Computed values

## trigonal AlB2As3 [P3m1], As_Al^{×}, 54-atom cell, from the pure elements
TPSS results
remark: doubtful: it includes the strain energy of another functional's geometry
energy of formation: 1.97 eV

## cubic Ga4Fe [Im-3m], V_Fe^{×}, 25-atom cell, Fe-rich
PBEsol results
energy of formation: 1.24 eV

## tetragonal TaCs2OCl5 [I4mm], V_O^{×}, 36-atom cell, from the pure elements
r2SCAN results
energy of formation: 5.59 eV

## trigonal Mn2TiS6 [P-3m1], Ti_Mn^{×}, 36-atom cell, from the pure elements
PET-OMat-S (machine-learned potential) results
remark: doubtful: it includes the strain energy of another functional's geometry
energy of formation: -1.84 eV